{"formula": "SrZn2F6", "sg": "P-31m", "xc": "PBEsol", "mean clamped-ion dielectric constant": 2.298, "static refractive index n(0) averaged over directions": 1.516, "optical anisotropy Δn (ne − no)": -0.027}
{"formula": "trigonal MgRh2Zn3Si2", "sg": "P3m1, No. 156", "xc": "HSE06", "near-Fermi-level density of states (DOS, window half-width ≈ 0.4 eV) [states/eV per atom]": 0.159}
{"formula": "YSi2", "case": "film, in (110) orientation,, ca. 8 Å thick, outermost yttrium exchanged for lutetium", "xc": "HSE06", "computed bandgap energy [eV]": 0.00}
{"formula": "rhombohedral InAl3As3Sb(11-20) slab", "sg": "R3m, No. 160", "case": "4.2 Å slab", "xc": "SCAN+rVV10", "conduction band minimum below the vacuum level [eV]": 3.67}